First-principles data

compound	system	functional	remark	segregation energy from a substitutional site in bulk Rh (negative if bound) [eV]
Ta at the Rh Σ3 (112)[1-10] symmetric tilt GB (fcc)	X_Rh substitutional at the GB, distance to GB plane 0.5 Å, one X atom per 0.71 nm²	r²SCAN	this method missed its lab check	0.20